At the DFT-r2SCAN level, TaW2MoN4 (space group P-3m1) (-2.4% biaxial strain in the (0001) plane, other dimensions held) shows a mean nearest-neighbor separation of 2.160 angstrom, a minimum first-shell distance around N of 2.148 angstrom and a distance from N to its farthest first-shell neighbor of 2.185 angstrom. At the DFT-PBEsol level, AlGaIn₄As₆ (space group Cm, No. 8) (on the lattice of In4GaAlP6) shows a mean nearest-neighbor separation of 2.459 angstrom and a mean bond length between the As site and its 4 nearest neighbours of 2.485 angstrom. According to DFT-PBE, a sheet of SnS2 (+1.6% uniaxial strain along a shortest lattice vector) has a mean nearest-neighbor separation of 2.587 angstrom, an out-of-plane distance between the outermost atoms of 2.944 angstrom, a minimum first-shell distance around S of 2.587 angstrom, a distance from S to its farthest first-shell neighbor of 2.613 angstrom and an in-plane transverse strain of -0.407 %. According to DFT-r2SCAN, 211 MAX phase AlV₂C (+3% uniaxial strain along [0001], other dimensions held) has a mean nearest-neighbor separation of 2.212 angstrom, a minimum first-shell distance around V of 2.019 angstrom and a distance from V to its farthest first-shell neighbor of 2.019 angstrom. At the DFT-PBEsol level, Zn₃PBi (space group Pmm2, No. 25) (+2.4% biaxial strain in the (001) plane, other dimensions held) shows a mean nearest-neighbor separation of 2.550 angstrom, a minimum first-shell distance around P of 2.453 angstrom and a distance from P to its farthest first-shell neighbor of 2.520 angstrom. According to DFT-PBEsol, ordered In₀.₅Al₀.₂₅Ga₀.₂₅N (space group Cm, No. 8) (+1% biaxial strain in the (100) plane, other dimensions held) has a mean nearest-neighbor separation of 1.988 angstrom, a minimum first-shell distance around Ga of 1.977 angstrom and a distance from Ga to its farthest first-shell neighbor of 2.022 angstrom. At the DFT-PBE level, BaSrAl8 (space group Cmmm) (+1.6% uniaxial strain along [100], other dimensions held) shows a mean nearest-neighbor separation of 2.845 angstrom, a minimum first-shell distance around Sr of 3.460 angstrom and a distance from Sr to its farthest first-shell neighbor of 3.623 angstrom. At the DFT-PBE level, ordered Sn₀.₁₂₅Si₀.₈₇₅C (space group P3m1, No. 156) (+3% uniaxial strain along [11-20], other dimensions held) shows a mean nearest-neighbor separation of 1.911 angstrom, a minimum first-shell distance around Sn of 2.068 angstrom and a distance from Sn to its farthest first-shell neighbor of 2.223 angstrom.